cubic ScAgCuCd in F-43m by SevenNet-l3i5 (machine-learned potential) -> lowest optical phonon frequency at Γ (imaginary shown as negative) 81.46 cm⁻¹
full-Heusler TiCo<sub>2</sub>Ge, +2% biaxial strain in the (110) plane, other dimensions held by GGA-PBEsol -> lowest optical phonon frequency at Γ (imaginary shown as negative) 191.9 cm⁻¹
Ca3STe2 in I4/mmm by GGA-PBEsol -> lowest optical phonon frequency at Γ (imaginary shown as negative) 51.71 cm⁻¹, mean electronic dielectric constant ε<sub>∞</sub> 6.435, mean κ<sub>lat</sub> (T = 300 K) 4.228 W/mK, lattice thermal conductivity κ<sub>⊥</sub> (normal to c) at 300 K 5.013 W/mK, orientation-averaged phonon thermal conductivity at 300 K for isotopically pure material 4.356 W/mK, orientationally averaged refractive index in the long-wavelength limit 2.537
CuAuSn in F-43m by SevenNet-0 (machine-learned potential) -> lowest optical phonon frequency at Γ (imaginary shown as negative) 96.20 cm⁻¹
tetragonal NiPtCu<sub>8</sub> in P4/m, +1.6% biaxial strain in the (001) plane by r²SCAN -> lowest optical phonon frequency at Γ (imaginary shown as negative) 109.0 cm⁻¹
orthorhombic CoCuAl<sub>2</sub> in Imm2 by GGA-PBEsol -> lowest optical phonon frequency at Γ (imaginary shown as negative) 166.6 cm⁻¹
hexagonal KBrF<sub>2</sub> in P6<sub>3</sub>/mmc, on the lattice of RbBrF2 by BLYP (remark: doubtful: it relaxed to a cell whose proportions differ from the given one's by over 8%) -> lowest optical phonon frequency at Γ (imaginary shown as negative) 23.56 cm⁻¹
Ta3Nb4 in I4/mmm by HSE -> lowest optical phonon frequency at Γ (imaginary shown as negative) 35.13 cm⁻¹
HfFeIrIn in F-43m, +2.4% biaxial strain in the (110) plane by PET-MAD-S 1.6 (machine-learned potential) -> lowest optical phonon frequency at Γ (imaginary shown as negative) 145.9 cm⁻¹
tetragonal HfV<sub>2</sub>Al<sub>4</sub> in I4/mmm by HSE03+SOC -> lowest optical phonon frequency at Γ (imaginary shown as negative) 99.59 cm⁻¹
orthorhombic LiHSe in Ama2 by PET-OMAD-S (machine-learned potential) (remark: doubtful: it relaxed to a cell whose proportions differ from the given one's by over 8%) -> lowest optical phonon frequency at Γ (imaginary shown as negative) 71.02 cm⁻¹
rhombohedral Ba<sub>2</sub>NF in R-3m, +1.6% biaxial strain in the (0001) plane by r²SCAN -> lowest optical phonon frequency at Γ (imaginary shown as negative) 43.77 cm⁻¹
tetragonal Pt<sub>2</sub>ZnCu<sub>5</sub> in I4/mmm by PET-OMAD-S (machine-learned potential) -> lowest optical phonon frequency at Γ (imaginary shown as negative) 56.58 cm⁻¹
RbCs2As in Fm-3m by PET-MAD-S 1.6 (machine-learned potential) -> lowest optical phonon frequency at Γ (imaginary shown as negative) 43.55 cm⁻¹
NiAuTe in F-43m by MACE-MPA-0 (machine-learned potential) -> lowest optical phonon frequency at Γ (imaginary shown as negative) 88.71 cm⁻¹
tetragonal NiRhAl<sub>2</sub> in P4/mmm by r²SCAN -> lowest optical phonon frequency at Γ (imaginary shown as negative) 135.4 cm⁻¹
cubic Ni<sub>3</sub>Si in Pm-3m, +2% uniaxial strain along [110], other dimensions held by HSE03 -> lowest optical phonon frequency at Γ (imaginary shown as negative) 185.0 cm⁻¹
orthorhombic InAl<sub>2</sub>P<sub>3</sub> in Immm by PET-OMAD-S (machine-learned potential) -> lowest optical phonon frequency at Γ (imaginary shown as negative) 72.68 cm⁻¹
cubic HfAuCu<sub>4</sub> in F-43m, +2% biaxial strain in the (001) plane, other dimensions held by GGA-PBEsol -> lowest optical phonon frequency at Γ (imaginary shown as negative) 88.37 cm⁻¹
Cs3RbAs4H4 in P1 by r²SCAN -> lowest optical phonon frequency at Γ (imaginary shown as negative) 35.30 cm⁻¹
monoclinic BiSb<sub>3</sub>Se<sub>6</sub> in Pm by rVV10 -> lowest optical phonon frequency at Γ (imaginary shown as negative) 41.32 cm⁻¹
triclinic SbBr<sub>3</sub> in P-1, at 3 GPa by rVV10 -> lowest optical phonon frequency at Γ (imaginary shown as negative) 36.20 cm⁻¹
PdSe2Br6 in P-1, at 2 GPa by rVV10 -> lowest optical phonon frequency at Γ (imaginary shown as negative) 44.72 cm⁻¹
monoclinic SrGa<sub>2</sub>O<sub>4</sub> in C2, on the lattice of SrAl2O4 by GGA-PBEsol -> lowest optical phonon frequency at Γ (imaginary shown as negative) 73.50 cm⁻¹, mean electronic dielectric constant ε<sub>∞</sub> 3.499, orientationally averaged refractive index in the long-wavelength limit 1.870
HfTiS2Se2 in P3m1 by r²SCAN+rVV10 -> lowest optical phonon frequency at Γ (imaginary shown as negative) 14.35 cm⁻¹
ZrOHI in R-3m, at 2 GPa by r²SCAN+D3(BJ) -> lowest optical phonon frequency at Γ (imaginary shown as negative) 60.13 cm⁻¹
orthorhombic InAl<sub>2</sub>N<sub>3</sub> in Imm2, +3.6% biaxial strain in the (001) plane by r²SCAN -> lowest optical phonon frequency at Γ (imaginary shown as negative) 182.0 cm⁻¹, mean κ<sub>lat</sub> (T = 300 K) 67.43 W/mK, orientation-averaged phonon thermal conductivity at 300 K for isotopically pure material 67.71 W/mK
monoclinic Cd<sub>2</sub>Si<sub>2</sub>P<sub>3</sub>Sb in C2 by PET-OMat-S (machine-learned potential) -> lowest optical phonon frequency at Γ (imaginary shown as negative) 55.68 cm⁻¹
orthorhombic Pb<sub>3</sub>Ge<sub>2</sub>Si in Imm2 by GGA-PBEsol -> lowest optical phonon frequency at Γ (imaginary shown as negative) 32.43 cm⁻¹
hexagonal ZrPdGe in P-6m2 by GGA-PBEsol -> lowest optical phonon frequency at Γ (imaginary shown as negative) 101.7 cm⁻¹
tetragonal TiPtAuLi in I-4m2 by GGA-PBEsol -> lowest optical phonon frequency at Γ (imaginary shown as negative) 82.19 cm⁻¹
L12 Ni<sub>3</sub>Ge, +1.6% uniaxial strain along [111] by LDA -> lowest optical phonon frequency at Γ (imaginary shown as negative) 162.9 cm⁻¹